Computed values

| crystal | case | theory | remark | result |
|---|---|---|---|---|
| the aqueous cleavage of the Ge-Si bond of GeH(SiH3)(OH)-SiH3 (a cluster model of SiGe) by OH⁻ | 3 further explicit waters, etchant at 1 mol/L, associative path | DLPNO-CCSD(T)/CBS//B3LYP-D4 plus ωB97M-V/SMD solvation | this method missed its lab check | ΔG(separated reactants → reactant complex) at 25 °C 8.8 kJ/mol; free energy of TS1 (Ge–O formation with H transfer) relative to the isolated reactants at 25 °C 44.9 kJ/mol; G_rel of the 1st intermediate (adduct, T = 25 °C, referenced to separated reactants) 41.7 kJ/mol; ΔG_TS2 relative to the free reactants (Ge-Si breaking, T = 25 °C) 87.3 kJ/mol; G_rel of intermediate 2 after bond scission and attachment of a new group to the center (25 °C, reference: separated reactants) 82.7 kJ/mol; relative Gibbs energy of the third transition state (hydrogen transfer, 25 °C, separated reactants = 0) 90.3 kJ/mol |
| silicon–nitrogen bond rupture by H2O in a cluster model of polysilazane or hydrogen-rich nitride, SiH(NH2)2-NHSiH3, with assistance from H3PO4(aq) | 3 further explicit waters, etchant at 1 mol/L, associative path | ωB97M-V/C-PCM//B3LYP-D4 | this method missed its lab check | ΔG(separated reactants → reactant complex) at 25 °C 10.9 kJ/mol; free energy of the Si–O bond-forming transition state TS1 relative to the isolated reactants at 25 °C 11.3 kJ/mol; G_rel of the 1st intermediate (adduct, T = 25 °C, referenced to separated reactants) -13.2 kJ/mol; Gibbs free energy of TS2 (2 H transfers) relative to the separated reactants at 25 °C 5.4 kJ/mol; free energy of intermediate 2 (an adduct) with respect to the isolated reactants at 25 °C -59.1 kJ/mol; Gibbs energy of the third activated complex (Si-O bond forming) minus the summed Gibbs energies of the individual reactants at 25 °C -16.6 kJ/mol |
| H2F3⁻ attack on Si(OSiH3)3–H (molecular model of native silicon oxide) in water with rupture of the Si–H bond | 3 further explicit waters, etchant at 1 mol/L, associative path | ωB97M-V/C-PCM//B3LYP-D4 | this method missed its lab check | ΔG(separated reactants → reactant complex) at 25 °C 39.6 kJ/mol; free energy of activation from the separated reactants to the first transition state at 25 °C (Si–F bond formation with 2 hydrogen transfers) 67.7 kJ/mol; G_rel of the 1st intermediate (adduct, T = 25 °C, referenced to separated reactants) 47.7 kJ/mol; G(TS2) − G(separated reactants) for the Si–F bond-forming and H-transfer step at 25 °C 86.1 kJ/mol; free energy of intermediate 2 (an adduct) with respect to the isolated reactants at 25 °C 59.2 kJ/mol; Gibbs energy of the third transition state relative to the separated reactants (Si-H breaks and 3 H transfers, 25 °C) 88.0 kJ/mol |
| OH⁻-mediated Ga–As bond scission in the GaAs model cluster Ga(OH)2(H2O)-AsH2 in water | 1 further explicit water, etchant at 1 mol/L, hydrolysis | DLPNO-CCSD(T)/CBS//B3LYP-D4 plus ωB97M-V/SMD solvation | this method missed its lab check; includes the metal's uptake of water; the metal may hold too few waters; with so few waters the separated reactants lie too high, so the etchant seems too reactive | ΔG(separated reactants → reactant complex) at 25 °C -70.0 kJ/mol; Gibbs energy at 25 °C of transition state 1 (Ga–O formation with Ga–As scission) with respect to the infinitely separated reactants 23.5 kJ/mol; Gibbs energy of the intermediate relative to the separated reactants (with the bond broken and no new group other than water on the metal, 25 °C) 6.1 kJ/mol; Gibbs free energy of the product complex relative to the separated reactants at 25 °C -70.9 kJ/mol |
| aqueous cleavage of the Si-C bond of Si(OH)2-CH2 in the ring Si(OH)2CH2(SiH2CH2)2 (a cluster model of SiC or SiCO) by F⁻ | 3 further explicit waters, etchant at 1 mol/L, associative path | r²SCAN-D4/SMD//B3LYP-D4 | this method missed its lab check | ΔG(separated reactants → reactant complex) at 25 °C 15.6 kJ/mol; free energy of the Si–F bond-forming transition state TS1 relative to the isolated reactants at 25 °C 66.9 kJ/mol; ΔG(separated reactants → intermediate adduct) at 25 °C 58.5 kJ/mol; ΔG of TS2 vs. separated reactants (Si–C cleavage + H transfer, 25 °C) 136.9 kJ/mol; Gibbs free energy of the product complex relative to the separated reactants at 25 °C -61.4 kJ/mol |
| rupture of the Si–N linkage upon HF2⁻ attack on Si(NH2)2F–NHSiH3 (a molecular model of silicon nitride) in aqueous media | 1 further explicit water, etchant at 1 mol/L, associative path | r²SCAN-D4/SMD//B3LYP-D4 | this method missed its lab check; with so few waters the separated reactants lie too high, so the etchant seems too reactive | ΔG(separated reactants → reactant complex) at 25 °C 21.4 kJ/mol; free energy of TS1 (Si–F formation with H transfer) relative to the isolated reactants at 25 °C 36.1 kJ/mol; G_rel of the 1st intermediate (adduct, T = 25 °C, referenced to separated reactants) 13.5 kJ/mol; free energy of intermediate 2 (an adduct) with respect to the isolated reactants at 25 °C -20.3 kJ/mol; Gibbs energy of the third activated complex (Si-F bond forming) minus the summed Gibbs energies of the individual reactants at 25 °C 26.2 kJ/mol; free energy of adduct intermediate IM3 with respect to the isolated reactants at 25 °C -23.7 kJ/mol |
| OH⁻-mediated Hf–O bond scission in the HfO2 model cluster Hf(OH)3-OHf(OH)3 in water | 2 further explicit waters, etchant at 1 mol/L, hydrolysis | LC-ωPBE-D3(BJ)/SMD//B3LYP-D4 | this method missed its lab check; includes the metal's uptake of water; the metal may hold too few waters; forms with a further bridge, which can be much lower, were left out | ΔG(separated reactants → reactant complex) at 25 °C -114.7 kJ/mol; Gibbs energy of activation Δ‡G from separated reactants (hafnium–oxygen bond cleavage, T = 25 °C) -57.4 kJ/mol; Gibbs free energy of the product complex relative to the separated reactants at 25 °C -68.9 kJ/mol |
| aqueous cleavage of the Si-N bond of Si(NH2)2-NH in the ring Si(NH2)2NH(SiH2NH)2 (a cluster model of silicon nitride) by HF with H3O⁺ | 3 further explicit waters, etchant at 1 mol/L, its parts already together, associative path | ωB97M-V/SMD//B3LYP-D4 | this method missed its lab check | ΔG(separated reactants → reactant complex) at 25 °C -28.0 kJ/mol; free energy of the Si–F bond-forming transition state TS1 relative to the isolated reactants at 25 °C -18.2 kJ/mol; G_rel of the 1st intermediate (adduct, T = 25 °C, referenced to separated reactants) -86.4 kJ/mol; relative free energy of TS2 at 25 °C (Si-O bond formation, separated reactants taken as zero) -71.2 kJ/mol; free energy of intermediate 2 (an adduct) with respect to the isolated reactants at 25 °C -86.8 kJ/mol; relative free energy of TS3 (2 H transfers, 25 °C, isolated reactants = 0) -62.4 kJ/mol |